First-principles data

compound  space group  theory  max. atomic moment [μB]  magnetization [T]  absolute spin polarisation at the Fermi level [%]  energy gain of the FM state over the most stable alternative spin configuration [meV per magnetic atom]
MgMn2Rh2P4  Cmcm  r2SCAN+rVV10  3.71  0.00  0.00  -9
NiPd2Au2  C2/m  DFT-r2SCAN  1.08  0.18  52  9